Calculated properties

PET-OMat-S (machine-learned potential) gives Au4Ag2Sn3 (C2/m, No. 12) a heat of formation of -0.1 eV/atom.
GW (G₀W₀@r2SCAN) gives ordered GeSe0.5Te0.5 (Pmc21, No. 26) a theoretical E_g (direct) of 1.089 eV.
DFT-PBEsol predicts that a (001) slab of Ti2V2C3 (C2/m, No. 12) (9.9 Å thin film) has a mean distance to the closest neighbouring atom of 1.991 Å, a film thickness (nucleus to nucleus) of 8.209 Å and a minimum interatomic distance of 1.897 Å.
PET-OMAD-S (machine-learned potential) gives a neutral missing Rh atom in TiRh2Al (I4/mmm, No. 139) (32-atom simulation cell, with respect to the elemental phases) an energy of formation of 2.5 eV.
DFT-PBEsol gives a Sn dopant on an Al site (9-fold site) in PdAl3 (Pnma, No. 62) (1 of 24 replaced) a DOS within ~0.4 eV of E_F of 0.272 states/eV per atom.
DFT-HSE06 gives a (100) slab of GdCuGa3 (I4mm, No. 107) (4.1 Å thin film) a magnetic moment per atom of 1.4 μB per atom.
HSE12s gives ZrTiTa3Si4 (P21, No. 4) a volume per atom of 16 Å^3/atom.
DFT-PBEsol predicts that a (110) slab of Ca2Ru3O8 (C2/m, No. 12) (5.0 Å thin film) has a work function Φ of 4.1 eV.
r2SCAN+D3(BJ)-ATM predicts that a (11-20) slab of MgVN2 (R-3m, No. 166) (4.3 Å thin film) has a highest spin moment of any atom of 0.701 Bohr magnetons.
r2SCAN+D3(BJ) predicts that a neutral missing In atom (next to 2 As and 2 S) in AgIn3As2S2 (P-4m2, No. 115) (32-atom simulation cell, with respect to the elemental phases) (remark: doubtful: it includes the strain energy of another functional's geometry) has an energy of formation of 4.1 eV.
DFT (LDA) predicts that FeSb2 (Pnnm, No. 58) has a theoretical electronic band gap of 0.0 eV. Measurements on FeSb2 (Pnnm) find a band gap of 0.05 eV.
PET-OMat-S (machine-learned potential) gives InSnBi (I4mm) (remark: without LO-TO splitting) a top zone-centre optical mode of 101 1/cm.
DFT-PBEsol gives HgMg2S2Se (P3m1, No. 156) a volume per atom of 25 Å^3/atom.
DFT-r2SCAN gives a neutral Te antisite on the Se site in Pb3SnSeTe3 (Pmm2, No. 25) (32 atoms per supercell) a theoretical largest E_g near the Fermi energy of 0.461 eV and a theoretical energy gap between occupied and unoccupied states of 0.461 eV.
DFT-PBEsol gives a (100) slab of V8N (P42/mnm, No. 136) (8.6 Å thin film) a work function Φ of 4.8 eV.
DFT-HSE06 predicts that a (11-20) slab of Cs2PtF6 (P-3m1, No. 164) (6.2 Å thin film) has an E_vac − E_CBM of 2.3 eV.
DFT-PBEsol gives a (010) slab of Sc3Sb2Te (C2/m, No. 12) (12.3 Å thin film) a surface energy γ of 1.3 J/m2.
PET-OMAD-S (machine-learned potential) predicts that Cs2AgBi (Cmcm, No. 63) has a volume per atom of 42 Å^3/atom.
DFT-HSE06 gives the (10-10) surface of ZrNiGe (P63mc) (10.6 Å film) (remark: doubtful: it includes the strain energy of another functional's geometry) a surface energy γ of 2.4 J/m2.
MS1 predicts that a 2D slab of TiMoSe4 (C2/m, No. 12) (thickness of 2 layers) has a DOS within ~0.2 eV of E_F of 0.525 states/eV per atom.
DFT-PBEsol predicts that TiCo3Al2 (P4/mmm) has a magnetic moment per atom of 0.1 μB per atom.
DFT-HSE06 gives a neutral O interstitial in Ta5NbAs3P3 (P3m1) (36-atom cell) a DOS within ~0.4 eV of E_F of 0.117 states/eV per atom.
DFT-HSE06 predicts that a Sb dopant on a W site (next to 6 Se) in ordered W0.5Mo0.5Se0.5Te1.5 (P3m1, No. 156) (12.5% Sb-doped) (remark: doubtful: the moment doesn't fit the electron count, so bands are partly filled on this k-mesh) has a theoretical largest E_g near the Fermi energy of 0.252 eV, a theoretical energy gap between occupied and unoccupied states of 0.000 eV, a net spin magnetisation per cell of 0.500 Bohr magnetons and a highest spin moment of any atom of 0.109 Bohr magnetons.
DFT (LDA) gives a neutral interstitial O atom in BaPtSnGe2 (I4mm, No. 107) (25 atoms per supercell) a DOS within ~0.4 eV of E_F of 0.359 states/eV per atom.
DFT-r2SCAN predicts that F substituting for O in NaBa3BiO6 (R-3c) (1 in 24) has a net spin magnetisation per cell of 1 Bohr magnetons and a highest spin moment of any atom of 0.180 Bohr magnetons.
r2SCAN-L gives a (10-10) slab of HfPtGe (P-62m, No. 189) (11.6 Å thin film) (remark: doubtful: it includes the strain energy of another functional's geometry) a surface energy γ of 2.0 J/m2.
DFT-r2SCAN predicts that an Y dopant on a Zr site (next to 4 Al, 4 Pd and 4 Zr) in Zr3Pd2Al (P4/mmm, No. 123) (1 of 12 replaced) has a ΔE_sub of 0.2 eV.
EV93 gives a (100) slab of Nd2Fe2O3Se2 (I4/mmm, No. 139) (3.9 Å thin film) a work function Φ of 4.0 eV.
DFT (LDA) gives a neutral H interstitial in VMoPt14 (P4/mmm) (32-atom cell) a DOS within ~0.4 eV of E_F of 0.981 states/eV per atom, a spin polarization P close to the Fermi level of 5.19 %, a net spin magnetisation per cell of 0.566 Bohr magnetons and a highest spin moment of any atom of 0.406 Bohr magnetons.
optPBE-vdW gives a (10-10) slab of Zr3Ru2NiGa3 (P-62m, No. 189) (6.1 Å thin film) a work function Φ of 3.9 eV.
DFT-HSE06 gives a Mn dopant on a Si site in NiSi (Pmmn, No. 59) (1 of 16 replaced) (remark: doubtful: it relaxed to a cell whose proportions differ from the given one's by over 8%) a DOS within ~0.4 eV of E_F of 0.170 states/eV per atom, a spin polarization P close to the Fermi level of -2.10 %, a net spin magnetisation per cell of 4.801 Bohr magnetons and a highest spin moment of any atom of 4.134 Bohr magnetons.
DFT-HSE06 gives the (11-20) surface of YCuSi (P63/mmc) (10.2 Å film) (remark: doubtful: it includes the strain energy of another functional's geometry) a surface energy γ of 1.7 J/m2.